Calculated properties

When an O vacancy (charge -2; 5.9 Å into the monoclinic HfO2 from the interface; nearest its centre are Hf at 1.8 Å, Hf at 1.9 Å and Hf at 2.0 Å) in a stack of m-HfO₂(001)/a-SiO₂ heterostructure is calculated with PBEsol on HSE06 geometries (remark: atoms' shifts narrowly missed their lab check; one small model of the interface), the initial-state Hf 4f XPS shift produced by the defect at a single atomic site 1.8 Å from its center is -0.73 eV, the initial-state Hf 4f XPS shift produced by the defect at a single atomic site 1.9 Å from its center is -0.40 eV, the initial-state Hf 4f XPS shift produced by the defect at a single atomic site 2.0 Å from its center is -0.84 eV, the initial-state O 1s XPS shift produced by the defect at a single atomic site 2.5 Å from its center is -0.22 eV, the initial-state O 1s XPS shift produced by the defect at a single atomic site 2.6 Å from its center is -0.14 eV and the initial-state O 1s XPS shift produced by the defect at a single atomic site 2.7 Å from its center is -0.20 eV.

We ran PBEsol on HSE06 geometries on an O vacancy (charge +2; 2.0 Å into the amorphous HfO2 from the interface; nearest its centre are O at 2.2 Å, O at 2.2 Å and Hf at 2.3 Å) in a stack of a-HfO₂ on a-InGa₃Zn₂O₈ (remark: atoms' shifts narrowly missed their lab check; one small model of the interface) and found that its initial-state Hf 4f XPS shift produced by the defect at a single atomic site 3.4 Å from its center is 0.15 eV, its initial-state O 1s XPS shift produced by the defect at a single atomic site 3.5 Å from its center is 0.49 eV, its initial-state O 1s XPS shift produced by the defect at a single atomic site 3.7 Å from its center is 0.13 eV, its initial-state O 1s XPS shift produced by the defect at a single atomic site 3.8 Å from its center is 0.40 eV and its initial-state Ga 2p XPS shift produced by the defect at a single atomic site 3.9 Å from its center is 0.41 eV.

We ran PBEsol on HSE06+D3(BJ) geometries on an O dangling bond (backed by two Hf) with F in place of the O (charge 0; 1.4 Å into the amorphous HfO2 from the interface; nearest its centre are F at 0.0 Å, Hf at 2.1 Å and Hf at 2.1 Å) in a stack of a-HfO₂/ML-WSe₂ (remark: atoms' shifts narrowly missed their lab check; one small model of the interface) and found that its initial-state contribution to the defect-induced Hf 4f binding-energy shift ΔE_B of an individual atom 2.1 Å from the defect center (algebraically lower of 2 distinct shifts at that distance) is 0.12 eV, its defect-induced initial-state Hf 4f binding-energy shift for one atom 2.1 Å from the defect center (higher-valued of 2 site types at that distance) is 0.23 eV, its initial-state O 1s XPS shift produced by the defect at a single atomic site 2.5 Å from its center is -0.05 eV, its average initial-state O 1s BE shift due to the defect for 2 atoms 2.6 Å from its center is -0.04 eV, its initial-state O 1s XPS shift produced by the defect at a single atomic site 2.7 Å from its center is 0.07 eV and its initial-state O 1s XPS shift produced by the defect at a single atomic site 2.9 Å from its center is 0.06 eV.

When an O vacancy (charge 0; 1.5 Å into the amorphous HfO2 from the SiO2/HfO2 interface nearest the channel's upper face; nearest its centre are Hf at 1.9 Å, Hf at 2.0 Å and Hf at 2.0 Å) in a stack of HfO₂/SiO₂ gate stack on Si(110) is calculated with PBEsol on HSE06 geometries (remark: atoms' shifts narrowly missed their lab check; one small model of the interface), the initial-state Hf 4f XPS shift produced by the defect at a single atomic site 1.9 Å from its center is -0.25 eV, the initial-state contribution to the defect-induced Hf 4f binding-energy shift ΔE_B of an individual atom 2.0 Å from the defect center (algebraically lower of 2 distinct shifts at that distance) is -0.29 eV, the defect-induced initial-state Hf 4f binding-energy shift for one atom 2.0 Å from the defect center (higher-valued of 2 site types at that distance) is -0.12 eV, the initial-state O 1s XPS shift produced by the defect at a single atomic site 2.4 Å from its center is 0.41 eV, the initial-state O 1s XPS shift produced by the defect at a single atomic site 2.5 Å from its center is -0.03 eV and the initial-state ΔBE(O 1s) due to the defect (single atom, 3rd highest ΔBE of 3 site types 2.6 Å from defect center) is -0.02 eV.